r²SCAN predicts that the Al-O pair (Al on Cu's site and interstitial O) in Cu (Fm-3m) (108-site supercell, 4.05 Å apart, sharing 1 host neighbour, O beside 6 Cu) has a shortest O-Cu distance of 1.96 Å.